Computed values

FeP₃O₁₁ in C2/c, monoclinic | r2SCAN+U | vibrational free energy (50 K) 97 meV/atom | vibrational free energy (100 K) 96 meV/atom | vibrational free energy (200 K) 89 meV/atom | vibrational free energy (298 K) 76 meV/atom | vibrational free energy (600 K) 6 meV/atom | vibrational free energy (1000 K) -137 meV/atom
Ba2ZnSb2 in Cmc21 | r2SCAN+rVV10 | vibrational free energy (50 K) 16 meV/atom | vibrational free energy (100 K) 8 meV/atom | vibrational free energy (200 K) -23 meV/atom | vibrational free energy (298 K) -67 meV/atom | vibrational free energy (600 K) -244 meV/atom | vibrational free energy (1000 K) -539 meV/atom
P in P3̄m1, trigonal | r2SCAN+rVV10 | vibrational free energy (50 K) 53 meV/atom | vibrational free energy (100 K) 51 meV/atom | vibrational free energy (200 K) 39 meV/atom | vibrational free energy (298 K) 19 meV/atom | vibrational free energy (600 K) -82 meV/atom | vibrational free energy (1000 K) -273 meV/atom
WNiP₂ in P6₃/mmc, hexagonal | r2SCAN | vibrational free energy (50 K) 48 meV/atom | vibrational free energy (100 K) 46 meV/atom | vibrational free energy (200 K) 34 meV/atom | vibrational free energy (298 K) 14 meV/atom | vibrational free energy (600 K) -90 meV/atom | vibrational free energy (1000 K) -285 meV/atom
HgBeTe2 in Pmc21 | r2SCAN+rVV10 | vibrational free energy (50 K) 31 meV/atom | vibrational free energy (100 K) 24 meV/atom | vibrational free energy (200 K) -2 meV/atom | vibrational free energy (298 K) -38 meV/atom | vibrational free energy (600 K) -192 meV/atom | vibrational free energy (1000 K) -453 meV/atom
hexagonal TlNiF3 in P63/mmc | r2SCAN+U | vibrational free energy (50 K) 38 meV/atom | vibrational free energy (100 K) 34 meV/atom | vibrational free energy (200 K) 15 meV/atom | vibrational free energy (298 K) -13 meV/atom | vibrational free energy (600 K) -142 meV/atom | vibrational free energy (1000 K) -371 meV/atom
Bi(SeO₃)Cl in Pnma, orthorhombic | r2SCAN | vibrational free energy (50 K) 52 meV/atom | vibrational free energy (100 K) 48 meV/atom | vibrational free energy (200 K) 31 meV/atom | vibrational free energy (298 K) 6 meV/atom | vibrational free energy (600 K) -111 meV/atom | vibrational free energy (1000 K) -322 meV/atom
TmAl3(BO3)4 in R32 | r2SCAN | vibrational free energy (50 K) 109 meV/atom | vibrational free energy (100 K) 108 meV/atom | vibrational free energy (200 K) 104 meV/atom | vibrational free energy (298 K) 94 meV/atom | vibrational free energy (600 K) 37 meV/atom | vibrational free energy (1000 K) -88 meV/atom
MgHg2CdTe4 in I-42m | r2SCAN+rVV10 | vibrational free energy (50 K) 17 meV/atom | vibrational free energy (100 K) 8 meV/atom | vibrational free energy (200 K) -26 meV/atom | vibrational free energy (298 K) -70 meV/atom | vibrational free energy (600 K) -252 meV/atom | vibrational free energy (1000 K) -553 meV/atom
Nb₄SiTe₄ in Pbam, orthorhombic | r2SCAN+rVV10 | vibrational free energy (50 K) 33 meV/atom | vibrational free energy (100 K) 29 meV/atom | vibrational free energy (200 K) 10 meV/atom | vibrational free energy (298 K) -19 meV/atom | vibrational free energy (600 K) -152 meV/atom | vibrational free energy (1000 K) -388 meV/atom
Y2WO6 in P212121 | r2SCAN | vibrational free energy (50 K) 67 meV/atom | vibrational free energy (100 K) 65 meV/atom | vibrational free energy (200 K) 56 meV/atom | vibrational free energy (298 K) 39 meV/atom | vibrational free energy (600 K) -48 meV/atom | vibrational free energy (1000 K) -219 meV/atom
YAuSn in P63mc | r2SCAN | vibrational free energy (50 K) 20 meV/atom | vibrational free energy (100 K) 14 meV/atom | vibrational free energy (200 K) -13 meV/atom | vibrational free energy (298 K) -51 meV/atom | vibrational free energy (600 K) -214 meV/atom | vibrational free energy (1000 K) -489 meV/atom
Ba₂NiTe₄O₁₀Cl₂ in P1̄, triclinic | r2SCAN+U | vibrational free energy (50 K) 53 meV/atom | vibrational free energy (100 K) 50 meV/atom | vibrational free energy (200 K) 35 meV/atom | vibrational free energy (298 K) 12 meV/atom | vibrational free energy (600 K) -99 meV/atom | vibrational free energy (1000 K) -302 meV/atom
Ba₂MnB₆O₁₂ in R3̄, rhombohedral | r2SCAN+U | vibrational free energy (50 K) 106 meV/atom | vibrational free energy (100 K) 105 meV/atom | vibrational free energy (200 K) 96 meV/atom | vibrational free energy (298 K) 81 meV/atom | vibrational free energy (600 K) 8 meV/atom | vibrational free energy (1000 K) -138 meV/atom
KPb₂I₅ in I4/mcm, tetragonal | r2SCAN+rVV10 | vibrational free energy (50 K) 9 meV/atom | vibrational free energy (100 K) -4 meV/atom | vibrational free energy (200 K) -45 meV/atom | vibrational free energy (298 K) -98 meV/atom | vibrational free energy (600 K) -307 meV/atom | vibrational free energy (1000 K) -644 meV/atom
MgGa₂Te₄ in I4̄2m, tetragonal | r2SCAN+rVV10 | vibrational free energy (50 K) 24 meV/atom | vibrational free energy (100 K) 18 meV/atom | vibrational free energy (200 K) -8 meV/atom | vibrational free energy (298 K) -44 meV/atom | vibrational free energy (600 K) -201 meV/atom | vibrational free energy (1000 K) -468 meV/atom
NH₄V(NH₃)O(PO₄) in P2₁, monoclinic | r2SCAN+U+rVV10 | vibrational free energy (50 K) 196 meV/atom | vibrational free energy (100 K) 195 meV/atom | vibrational free energy (200 K) 190 meV/atom | vibrational free energy (298 K) 180 meV/atom | vibrational free energy (600 K) 126 meV/atom | vibrational free energy (1000 K) 16 meV/atom
CuSbTe₂ in Pnma, orthorhombic | r2SCAN+rVV10 | vibrational free energy (50 K) 19 meV/atom | vibrational free energy (100 K) 11 meV/atom | vibrational free energy (200 K) -19 meV/atom | vibrational free energy (298 K) -60 meV/atom | vibrational free energy (600 K) -230 meV/atom | vibrational free energy (1000 K) -516 meV/atom
Co2PtS4 in Fd-3m | r2SCAN | vibrational free energy (50 K) 47 meV/atom | vibrational free energy (100 K) 45 meV/atom | vibrational free energy (200 K) 33 meV/atom | vibrational free energy (298 K) 12 meV/atom | vibrational free energy (600 K) -93 meV/atom | vibrational free energy (1000 K) -291 meV/atom
ZnNi₄O₅ in Immm, orthorhombic | r2SCAN+U | vibrational free energy (50 K) 58 meV/atom | vibrational free energy (100 K) 57 meV/atom | vibrational free energy (200 K) 49 meV/atom | vibrational free energy (298 K) 33 meV/atom | vibrational free energy (600 K) -54 meV/atom | vibrational free energy (1000 K) -227 meV/atom
Cu2Ga2TeSe3 in C2 | r2SCAN | vibrational free energy (50 K) 27 meV/atom | vibrational free energy (100 K) 22 meV/atom | vibrational free energy (200 K) -1 meV/atom | vibrational free energy (298 K) -34 meV/atom | vibrational free energy (600 K) -180 meV/atom | vibrational free energy (1000 K) -433 meV/atom
C₁₆H₁₈Cs₂N₄O₁₂V₂ in P1̄, triclinic | r2SCAN+rVV10 | vibrational free energy (50 K) 182 meV/atom | vibrational free energy (100 K) 180 meV/atom | vibrational free energy (200 K) 173 meV/atom | vibrational free energy (298 K) 162 meV/atom | vibrational free energy (600 K) 104 meV/atom | vibrational free energy (1000 K) -13 meV/atom
Cu3Au-type NbIr₃ | r2SCAN | vibrational free energy (50 K) 29 meV/atom | vibrational free energy (100 K) 25 meV/atom | vibrational free energy (200 K) 7 meV/atom | vibrational free energy (298 K) -23 meV/atom | vibrational free energy (600 K) -157 meV/atom | vibrational free energy (1000 K) -395 meV/atom
Mg₂RuO₄ in P4₁22, tetragonal | r2SCAN | vibrational free energy (50 K) 74 meV/atom | vibrational free energy (100 K) 73 meV/atom | vibrational free energy (200 K) 67 meV/atom | vibrational free energy (298 K) 55 meV/atom | vibrational free energy (600 K) -17 meV/atom | vibrational free energy (1000 K) -168 meV/atom
zircon-type CaCrO₄ | r2SCAN | vibrational free energy (50 K) 75 meV/atom | vibrational free energy (100 K) 73 meV/atom | vibrational free energy (200 K) 63 meV/atom | vibrational free energy (298 K) 46 meV/atom | vibrational free energy (600 K) -41 meV/atom | vibrational free energy (1000 K) -210 meV/atom
Ba₃Se₂S in Immm, orthorhombic | r2SCAN+rVV10 | vibrational free energy (50 K) 19 meV/atom | vibrational free energy (100 K) 13 meV/atom | vibrational free energy (200 K) -15 meV/atom | vibrational free energy (298 K) -54 meV/atom | vibrational free energy (600 K) -219 meV/atom | vibrational free energy (1000 K) -498 meV/atom
Hf3ZrO8 in P1 | r2SCAN | vibrational free energy (50 K) 68 meV/atom | vibrational free energy (100 K) 67 meV/atom | vibrational free energy (200 K) 59 meV/atom | vibrational free energy (298 K) 44 meV/atom | vibrational free energy (600 K) -39 meV/atom | vibrational free energy (1000 K) -204 meV/atom
MgSb₂F₁₂ in C2, monoclinic | r2SCAN+rVV10 | vibrational free energy (50 K) 60 meV/atom | vibrational free energy (100 K) 57 meV/atom | vibrational free energy (200 K) 46 meV/atom | vibrational free energy (298 K) 26 meV/atom | vibrational free energy (600 K) -71 meV/atom | vibrational free energy (1000 K) -256 meV/atom
LiZn(SO₄)F in Pnma, orthorhombic | r2SCAN | vibrational free energy (50 K) 82 meV/atom | vibrational free energy (100 K) 80 meV/atom | vibrational free energy (200 K) 71 meV/atom | vibrational free energy (298 K) 55 meV/atom | vibrational free energy (600 K) -27 meV/atom | vibrational free energy (1000 K) -189 meV/atom
PaS2I in Pmmn | r2SCAN+rVV10 | vibrational free energy (50 K) 30 meV/atom | vibrational free energy (100 K) 25 meV/atom | vibrational free energy (200 K) 3 meV/atom | vibrational free energy (298 K) -30 meV/atom | vibrational free energy (600 K) -172 meV/atom | vibrational free energy (1000 K) -420 meV/atom
Ca₂ScTaO₆ in P2₁/m, monoclinic | r2SCAN | vibrational free energy (50 K) 63 meV/atom | vibrational free energy (100 K) 62 meV/atom | vibrational free energy (200 K) 53 meV/atom | vibrational free energy (298 K) 36 meV/atom | vibrational free energy (600 K) -51 meV/atom | vibrational free energy (1000 K) -223 meV/atom
AgCuZnF₆ in P3̄1c, trigonal | r2SCAN | vibrational free energy (50 K) 45 meV/atom | vibrational free energy (100 K) 42 meV/atom | vibrational free energy (200 K) 28 meV/atom | vibrational free energy (298 K) 4 meV/atom | vibrational free energy (600 K) -108 meV/atom | vibrational free energy (1000 K) -316 meV/atom